ScPd6Tl in P4/mmm by DFT (r2SCAN) => ε′(633 nm) -1.0, imaginary part of the relative permittivity at 633 nm 25
orthorhombic Mg2Ag3Ga in No. 65 by DFT (r2SCAN) => ε′(633 nm) -16, imaginary part of the relative permittivity at 633 nm 15
hexagonal CaYPd6 in No. 187 by DFT (r2SCAN) => reflectivity for light of wavelength 450 nm 49 %, reflectivity for light of wavelength 550 nm 45 %, reflectivity for light of wavelength 633 nm 44 %, reflectivity for light of wavelength 650 nm 44 %
tetragonal Y5RhTe4 in No. 139 by r2SCAN+rVV10 => ε′(633 nm) 5.4, imaginary part of the relative permittivity at 633 nm 4.8
orthorhombic GeTeSe in No. 25 by r2SCAN+rVV10 => absorption cross section per unit volume of a small sphere in water from 400 to 700 nm 9.4 μm²/μm³, absorption cross section per unit volume of a small sphere in water from 700 to 1350 nm 7.6 μm²/μm³
orthorhombic Mg14HfSn in No. 38, 119Sn Mössbauer resonance by DFT (r2SCAN) => Sn isomer shift relative to CaSnO3 or SnO2 2.02 mm/s, nuclear quadrupole splitting of Sn 1.44 mm/s, main component V_zz of the EFG tensor at Sn -17.0 ×10²¹ V/m², electric field gradient asymmetry η at the tin nucleus 0.36
orthorhombic Ag3SeF8 in No. 21 by DFT (r2SCAN) => logarithmic volume derivative of the magnetic moment 0.22, bulk modulus B 22.7 GPa
tetragonal SrScMg2 in No. 123 by DFT (r2SCAN) => Im ε_inter at ħω = 3 eV 5.8, Im ε_inter at ħω = 5 eV 3.2
tetragonal MgIrGa in No. 107 by DFT (r2SCAN) => reflectivity for light of wavelength 450 nm 45 %, reflectivity for light of wavelength 550 nm 46 %, reflectivity for light of wavelength 633 nm 49 %, reflectivity for light of wavelength 650 nm 49 %
VPO4 in Pnma by r2SCAN+U => c-axis electron effective mass 25 m_0, electron m* (∥ a) 34 m_0
tau-Hf2Ni21B6 by DFT (r2SCAN) => main component V_zz of the EFG tensor at Hf 0.00 ×10²¹ V/m², main component V_zz of the EFG tensor at B 0.24 ×10²¹ V/m², electric field gradient asymmetry η at the boron nucleus 0.00, magnitude of e²qQ/h at the B site 0.239 MHz, highest B NQR frequency 0.120 MHz
tetragonal Sr2MnSbO6 in No. 87 by r2SCAN+U => bulk-to-shear modulus ratio 1.92, longitudinal acoustic velocity 6.53 km/s, speed of sound (transverse waves) 3.62 km/s, average sound velocity 4.03 km/s, Debye temperature θ_D 518 K, theoretical minimum κ_L 1.4 W m⁻¹ K⁻¹